Crystal  Case  Functional  Remark  Result
reaction of adsorbed HCOOH with adsorbed F to give adsorbed HCOO and adsorbed HF on Mo(110) pre-covered with 7.1 F atoms per nm²  1.12 nm² of surface per periodic cell  RPBE//rev-vdW-DF2  the layer rearranges into a higher form than its reference, and a lower one may exist; an adsorbed state may be short-lived  reverse barrier referenced to the products adsorbed separately 0.24 eV
reaction MoCl* → Mo* + Cl* on Si-terminated tetragonal MoSi2(112) precovered with 7.3 Si per nm²  1.24 nm² of surface per periodic cell  optB88-vdW//rev-vdW-DF2  the same calculation in rev-vdW-DF2 missed its lab check on clean surfaces' barriers; the surface itself rearranges; the layer rearranges into a lower form than its reference; the saddle has no imaginary mode on a rigid slab; the layer rearranges into a higher form than its reference, and a lower one may exist; the search may have missed a lower arrangement of the layer; the products may have a lower form, or attract  reverse barrier referenced to the products adsorbed separately 0.09 eV
the reaction SiH4* + Cl* → SiH3* + HCl* on Rh(111) precovered with 4.0 Cl per nm²  1.01 nm² cell  RPBE//rev-vdW-DF2  an adsorbed state may be short-lived; the saddle has no imaginary mode on a rigid slab; a lower path, on which other bonds change too, may exist; DFT didn't follow the whole path  reverse barrier referenced to the products adsorbed separately 0.78 eV
reaction RuF* → Ru* + F* on Ru(0001) precovered with 7.9 SiF per nm²  1.02 nm² of surface per periodic cell  rev-vdW-DF2  this method missed its lab check on clean surfaces' barriers; the layer has a lower arrangement that the search missed; the barrier may be too high, as the path starts above the reactants' lowest state; counts from the reactant's rearranged layer; the top may be too high, as its layer is in a higher form than the reactant's; the search may have missed a lower arrangement of the layer; a lower path, on which other bonds change too, may exist  reverse barrier referenced to the products adsorbed separately 1.86 eV; ETS(covered) − ETS(clean), both relative to the gas phase 1.14 eV